Compound; System; Theory; Remark; Length of the shortest nitrogen–silicon bond [angstrom]; N-Si bond length (max) [angstrom]; Surface–adsorbate N–Si bond length [angstrom]
bare (0001)-oriented β-Si3N4 surface; "surface N atom (bonded to 2 Si, and to Si of the adsorbate; 0.2 Å below the adsorbate-free surface's top heavy atom) beside reacted SiMe3(NHSiMe3) (split into C5H16NSi2 (on N and Si) and CH3 (on Si)), coverage 0.67 per nm²"; r2SCAN+rVV10; "the surface is metastable, as it has a lower form; other products may be lower"; 1.74; 1.77; 1.75